Calculated properties

With GGA-PBEsol, we obtain for Ta$_{30}$Si$_{45}$C$_{25}$ as a non-crystalline solid (structure obtained by quenching the liquid) (remark: some light atoms bonded to each other; not fully relaxed; a learned potential made the glass) a typical distance from C to the nearest C of 2.76 Å, a typical distance from C to the nearest Ta of 2.14 Å, a typical distance from C to the nearest Si of 1.91 Å, a typical distance from Ta to the nearest Ta of 2.96 Å, a typical distance from Ta to the nearest Si of 2.59 Å and a typical distance from Si to the nearest Si of 2.42 Å.